Q: What does r2SCAN on HSE06 geometries give for a complex of substitutional Ti on the Si site and a Si-on-N antisite defect in β-silicon nitride (charge 0, spin 1/2, on the N site with 3 Si at a mean 1.73 Å, about Cs symmetry, nucleus: Si with 3 N at 1.85 to 1.99 Å, part of the defect, 2.64 Å from the atom with the most spin)?
A: The net spin on the atom (in its Voronoi cell) is 0.014 electrons.

Q: What does DD-PBE0 on HSE06 geometries give for a complex of substitutional W on the Hf site and substitutional La on the Hf site in HZO (Pc) (polar orthorhombic phase, Hf and Zr in alternate (001) planes, charge -1, spin 1, about C1 symmetry, nucleus: Hf with 7 O at 2.04 to 2.24 Å, 3.46 Å from the atom with the most spin)?
A: The net spin on the atom (in its Voronoi cell) is 0.003 electrons.

Q: What does r2SCAN on HSE06 geometries give for a complex of a missing Si atom and substitutional P on the Si site in beta-silicon carbide (3C polytype, charge -1, spin 1, about Cs symmetry, nucleus: Si with 4 C at 1.82 to 1.91 Å, 1.82 Å from the atom with the most spin, mean of 2 alike)?
A: The net spin on the atom (in its Voronoi cell) is 0.001 electrons.

Q: What does HSE give for Sn on Si's site next to interstitial Cu in diamond cubic Si (Fd-3m) (charge 0, spin 1/2, about C2v symmetry, nucleus: Si with 4 Si at 2.36 to 2.38 Å and 1 Cu at 2.77 Å, 2.77 Å from the atom with the most spin) (remark: probably depends on the cell's size)?
A: The net spin on the atom (in its Voronoi cell) is 0.013 electrons, the net s spin on the atom (in its PAW sphere) is 0.003 electrons, the net p spin on the atom (in its PAW sphere) is -0.001 electrons and the net d spin on the atom (in its PAW sphere) is 0.002 electrons.